Calculations on InGaAlS3 [Cm, #8] with PET-OMat-S+D3(BJ) (machine-learned potential) (remark: without LO-TO splitting) yield a maximum zone-center phonon frequency (no LO-TO splitting) of 455 1/cm.
Calculations on Zr2IrGa3 [R-3m, #166] with PET-OMat-S (machine-learned potential) yield an atomic volume of 17 Å³ per atom.
With GW (G0W0@HSE06), we obtain for C8H10N2O6 [P1, #1] (at 3 GPa) a theoretical bandgap of 5.4 eV.
Calculations on silicon diselenide [P-3m1, #164] (-1% uniaxial strain along [11-20]) with HSE06+D3 yield a theoretical bandgap of 1.0 eV. Experimentally, unstrained SiSe2 (phase not stated) has a band gap of 2.4 eV.
With PET-MAD-S 1.6 (machine-learned potential), we obtain for SrPdCu4 [P-6m2, #187] a c44 of 44.11 GPa, a VRH Poisson's ratio of 0.301, a speed of sound (longitudinal, polycrystalline) of 4.152 km s⁻¹, a polycrystalline transverse sound velocity of 2.214 km s⁻¹ and an elastic Debye temperature θ_D of 291.0 K.
Calculations on LaBiFe2O6 [Pmn2_1, #31] with MACE-MPA-0 (machine-learned potential) yield an incompressibility of 152 GPa.
With mBEEF, we obtain for In2STe2 [Imm2, #44] an atomic volume of 36 Å³ per atom.
With DFT-PBEsol, we obtain for neptunium [P4/nmm, #129] (remark: doubtful) an average band velocity magnitude at E_F of 2.165 10⁵ m/s.
With DFT (r2SCAN), we obtain for CrMo3C2N2 [P3m1, #156] an atomic volume of 10 Å³ per atom.
With DFT (LDA), we obtain for Li2CdIn [Fm-3m] an incompressibility of 48 GPa.
Calculations on Rb2AsGeH [P2_1/m, #11] with HSE12 yield a theoretical bandgap of 1.1 eV.
Calculations on Zn2SnSiBi4 [I-4] with DFT-PBEsol yield a formation energy of 0.2 eV/atom.